{"compound": "Ni2AuCu6Sn3", "space_group": "Imm2", "system": "at 20 GPa", "method": "mBEEF", "electronic DOS in a window of about ±0.4 eV centered on the Fermi energy [states/eV per atom]": 0.349}